Simulation summary

bare α-Al2O3(0001), band of the C-H stretch of CH3 bonded to N (the higher in wavenumber of 2 such; 2 modes per cell) at the reacting site after the step SiMe2(NMe2)2 → SiMe2(NMe2)* + NMe2*, 1.4 nm² cell by rev-vdW-DF2 (remark: other bonds also changed, which the equation doesn't show; the product may have lower forms) => average length of the bonds undergoing the stretching vibration 1.104 Å
a-InGaZnO (In:Ga:Zn = 3:2:1), O atom (bonded to 1 In and 2 Ga at 1.84 to 2.08 Å), defect-free, quenched sample 3 by r²SCAN with semicore states (remark: such values missed their lab check; a learned potential made the glass) => NQCC C_Q for ¹⁷O 4.07 MHz
Zn₂SnO₄ (P₄₁₂₂) doped with Ta on 6.25% of the Sn sites (7.7×10²⁰ cm⁻³), periodic array of neutral dopants, at the undoped r2SCAN lattice, no spin-orbit coupling by TASK on r²SCAN geometries (remark: not checked against measurements) => folding-corrected band slope dE/dk at the Fermi surface relative to the undoped band's 0.98, Fermi-surface spectral weight of the unfolded band 96 %, fraction of the band's weight on tantalum at the Fermi surface 1.2 %, host band weight on the substitution site before doping (at the Fermi surface) 1.5 %
an extra Sn atom in amorphous TiN, relaxed from the largest voids, mean over sites by PBEsol on r²SCAN geometries (remark: the same calculation in r2SCAN missed its lab check; a learned potential made the glass; the glass settled further at some sites; single hops understate the barrier to diffusion) => smallest single-jump activation barrier 2.41 eV
a-InGaZnO (In:Ga:Zn = 1:4:1), O atom (bonded to 1 In and 2 Ga at 1.85 to 2.07 Å), defect-free, quenched sample 6 by r²SCAN with semicore states (remark: such values missed their lab check; a learned potential made the glass) => NQCC C_Q for ¹⁷O 5.96 MHz
zinc-blende silicon carbide, point defect Mn_Si, net spin 3 μB at charge 0 and 4 μB at charge -1 by HSE06 + one-dimensional multiphonon theory (remark: the carrier changes its orbital on the way; such values missed their lab check badly, and real capture can be far faster) => electron capture cross section by direct multiphonon emission at room temperature for the defect in charge state 0 1.4e-15 cm², electron capture cross section by direct multiphonon emission at 150 K for the defect in charge state 0 1.8e-15 cm², electron capture cross section by direct multiphonon emission at 450 K for the defect in charge state 0 1.3e-15 cm², direct multiphonon rate coefficient for electron capture at room temperature into the defect with initial charge q = 0 2.9e-08 cm³/s, Eσ for electron capture near 300 K, initial charge state q = 0 -0.01 eV
β-Si₃N₄(0001) with 6.0 NH₂ and 6.0 NH per nm² after 4.0 NH₂ per nm² were exchanged for F, one impact of a neutral 25 eV Ar atom, incident along the normal, aimed at a point 0.1 Å from the highest Si atom, on a line that passes 0.54 Å from H 0.8 Å above the top and 0.95 Å from N at the top, slab at 0 K, depths below the host's highest atom, negative above it by r²SCAN molecular dynamics (remark: the total energy wasn't well conserved; one trajectory, not a mean) => kinetic energy of the target slab 45.4 fs into the simulation 6.62 eV, kinetic energy of the target slab 46.9 fs into the simulation 6.76 eV, kinetic energy of the target slab 86.9 fs into the simulation 9.63 eV, kinetic energy of the target slab 102.6 fs into the simulation 8.08 eV, kinetic energy of the target slab 117 fs into the simulation 9.25 eV, kinetic energy of the target slab 144 fs into the simulation 8.17 eV
an extra Ar atom in amorphous Ru50Ta50, mean over cells by r²SCAN (remark: not checked against measurements; a site's energy may be too low, if the glass itself settled; a most stable site has a host atom moved to another place, and a lower one may have been missed; a learned potential made the glass) => zero-point correction to the solution energy at the most stable site (from Ar gas) 0.04 eV
a-In-Zn-O (cation ratio In:Zn = 1:2), Zn atom (bonded to 4 O; 2.76 Å from the defect) at an O vacancy holding one H (charge +1; as H on metal; the missing O was bonded to 1 In and 3 Zn; nearest metals Zn at 1.9 Å, Zn at 1.9 Å, In at 2.4 Å, Zn at 2.8 Å and In at 3.0 Å) by LAK on r²SCAN geometries (remark: such values missed their lab check; a learned potential made the glass; includes a lasting rearrangement of the glass) => zinc-67 quadrupolar coupling C_Q 19.6 MHz
adsorbed BH₃ on Me-amd-precovered (2.5 nm⁻²) Rh(111), 1.57 nm² cell, Me-amd: N,N'-dimethylacetamidinate by r²SCAN+rVV10//rev-vdW-DF2 (remark: the same calculation in rev-vdW-DF2 missed its lab check on clean surfaces; the slab's lower magnetic state isn't used) => chemisorption or physisorption energy (negative if bound) -3.00 eV
a-Ga-Zn-O (cation ratio Ga:Zn = 2:1), O atom (bonded to 3 Ga; 3.51 Å from the defect) at an O vacancy holding one H (charge -1; as H on metal; the missing O was bonded to 3 Ga; nearest metals Ga at 1.7 Å, Ga at 1.8 Å, Ga at 2.2 Å, Zn at 2.9 Å and Ga at 3.1 Å) by r²SCAN (remark: not checked against measurements; a learned potential made the glass; metals trap two of the electrons; without the cell's charged background, about 0.2 eV higher per unit of positive charge; with the core hole its sign may differ) => O 1s BE shift (initial state only) vs. mean O BE of the defect-free film 0.46 eV, O 1s binding energy shift in the initial-state approximation, relative to the same atom without the defect -0.36 eV
amorphous Ga₂O₃, O atom (bonded to 3 Ga; 2.99 Å from the defect) at an O vacancy holding two H (charge +2; as one H on metal and a hydroxyl; the missing O was bonded to 3 Ga; nearest metals Ga at 1.9 Å, Ga at 2.3 Å, Ga at 2.5 Å, Ga at 2.7 Å and Ga at 2.9 Å) by LAK on r²SCAN geometries (remark: such values missed their lab check; a learned potential made the glass) => NQCC C_Q for ¹⁷O 5.53 MHz
interstitial O near SiO₂ on Si-strained Si₀.₇₅Ge₀.₂₅(001), 2.4 Å into the amorphous SiO2 from interface 1, bonded to 2 Si at charge 0, bonded to 2 Si at charge -2, Fermi level at the VBM of Si0.75Ge0.25, against O2 molecules by r²SCAN (remark: one site in one model; its depth differs with its charge; not checked against measurements) => defect formation energy in charge state -2 1.38 eV
a free-standing (001) film of 6 cation layers cut from monoclinic (P21/c) HfO2, 2×1 cell, bare, doped with 1 Ba for Hf and 1 O vacancy per 53 Å² cell, dopants in the second cation layer by r²SCAN+rVV10 (remark: not checked against measurements) => ⟨ECoN⟩ of Ba 6.9, mean Ba bond distance 2.626 Å, mean Bader charge qB of barium 1.56 e, closest Ba-to-O-vacancy distance 1.10 Å, average change in host bond vectors far from the dopant sites 0.09 Å
4H-SiC (P63mc) with Be on 6.25% of the C sites (3.0×10²¹ cm⁻³), periodic array of neutral dopants, site beside 4 Si (quasi-cubic), at the undoped r2SCAN lattice, site symmetry 3m, no spin-orbit coupling by TASK on r²SCAN geometries (remark: not checked against measurements; another form is close in energy, and other methods may prefer it; the valence band edge is ill-defined) => calculated band center of the lowest spin-majority impurity band in the band gap, measured from the valence band maximum 0.11 eV, calculated low-energy edge of the first majority-channel impurity band in the forbidden gap, referenced to the valence band edge -0.69 eV, calculated lowest spin-majority gap impurity band, upper edge above the VBM 0.95 eV, electron occupancy of the lowest spin-up (majority) impurity band in the gap 100 %, localisation on the Be atom of the lowest majority-spin in-gap impurity band 24 %, Be-neighbor fraction of the lowest majority-spin IB in the gap 32 %
adsorbate-free Cu (111) facet, O atom (bonded to C; O-C 1.14 Å; one of 2 alike) of intact adsorbed Co2(CO)8, coverage 1.14 per nm² by RPBE ΔSCF on r²SCAN+rVV10 geometries (remark: its lab check passed, but had no case like this; at best metastable, as a reacted form is lower; a charge-transfer final state, so the main line may lie higher) => binding energy of the O 1s photoemission line (zero at the Fermi level, calibrated using one measured line) 533.28 eV
the gas-phase protolysis Si(CH3)3(OH) + H2O → Si(CH3)2(OH)2 + CH4 by transition-state theory with Eckart tunneling on PBE0-D3(BJ)//ωB97X-D3(BJ) (remark: the same calculation in ωB97M-V missed its lab check on rates) => log10(k∞/cm³ molecule⁻¹ s⁻¹) at 100 °C -38.1, log10(k∞/cm³ molecule⁻¹ s⁻¹) at 200 °C -33.3, log10(k∞/cm³ molecule⁻¹ s⁻¹) at 300 °C -30.0, log10(k∞/cm³ molecule⁻¹ s⁻¹) at 400 °C -27.7
an O vacancy with added H near the interface of Al2O3 on As-terminated In0.5Ga0.5As(001), 2.8 Å into the amorphous Al2O3 from interface 1, the upper As-terminated (001) face of In0.5Ga0.5As against Al2O3 by r²SCAN (remark: one site in one model; one charge is only metastable; the glass itself may hold the carrier; the same calculation in HSE06 missed its lab check) => trap energy ET − EV for the +1/0 transition, with respect to the In₀.₅Ga₀.₅As valence band 0.97 eV
a-In-Zn-O (cation ratio In:Zn = 1:1), O atom (bonded to 3 In and 1 Zn; 3.41 Å from the defect) at an O vacancy with one H 2.2 Å away (charge -1; as H on metal; the missing O was bonded to 2 In and 1 Zn; the metals nearest to the vacant site are In at 1.6 Å, In at 1.8 Å, Zn at 2.3 Å, In at 3.2 Å and In at 3.3 Å) by r²SCAN (remark: such values missed their lab check; a learned potential made the glass; the structure isn't a minimum in HSE06; it may ionize in a larger cell; metals trap two of the electrons, and in HSE06 such forms are almost never as stable as charge +1; the sign means little, as η is near 1) => NQCC C_Q for ¹⁷O -1.17 MHz, asymmetry ηQ of the quadrupole coupling tensor 0.96
NiAl(001)/PbTiO₃(001)/NiAl(001) capacitor (P4mm film, Ni-terminated electrodes) under short-circuit boundary conditions, 16 cation planes thick, ending in TiO2 below and PbO above, CsCl-type NiAl strained to fit the film, abrupt single-domain model, at the top electrode by LDA on r²SCAN+rVV10 geometries (remark: the same calculation in r2SCAN+rVV10 missed its lab check; a band edge may be pinned at the Fermi level; carriers spilled into the film in r2SCAN+rVV10, so barriers and fields reflect a pinned band edge, not the interface; includes any change in the interface's bonding) => ferroelectric modulation of the electron barrier height (polarisation away from minus towards the electrode) 0.48 eV
Rh atom inserted into amorphous Ga₂O₃, charge -1, Fermi level at mid-gap, mean over cells' lowest sites by HSE06 on r²SCAN geometries (remark: not checked against measurements; a learned potential made the glass; charge or spin leaves the guest in some cells; an electronic state is unsure) => E_sol vs. isolated Rh atom -0.65 eV
hydroxylated (101) face of α-cristobalite SiO₂ with 4.9 OH nm⁻² present as single silanols, band of the S-H stretch of SH bonded to Hf (one mode per cell) at the reacting site after the step O-Hf(OMe)3* + H2S → O-Hf(OMe)2(SH)* + MeOH (earlier: Hf(OMe)4 monomer binds at O-H and loses OMe as MeOH), 1.6 nm² cell by rev-vdW-DF2 (remark: such values missed their lab check in r2SCAN+rVV10; the product may have lower forms) => ω_harm 2589 cm⁻¹
amorphous ZrF₄, reaction Zr* + 4 F* + SiBr4(g) → Zr vacancy + ZrF3Br(g) + SiFBr3(g) at a top Zr atom (originally bonded to 6 F), 1.39 nm² cell by rev-vdW-DF2//r²SCAN+rVV10 (remark: r2SCAN+rVV10 missed its lab check on which materials etch; one site of one small amorphous model) => energy change of the overall reaction per etched atom 2.14 eV
a-Ga-Zn-O (cation ratio Ga:Zn = 1:1), Ga atom (bonded to 4 O; 2.84 Å from the defect) at interstitial H (charge -1; as H on metal; nearest metals Zn at 1.6 Å, Zn at 1.8 Å, Ga at 2.8 Å, Zn at 2.9 Å and Zn at 2.9 Å) by r²SCAN (remark: not checked against measurements; a learned potential made the glass; usually not the lowest form at this charge; without the cell's charged background, about 0.2 eV higher per unit of positive charge; with the core hole its sign may differ) => Ga 1s BE shift (initial state only) vs. mean Ga BE of the defect-free film 0.17 eV, Ga 1s binding energy shift in the initial-state approximation, relative to the same atom without the defect -0.05 eV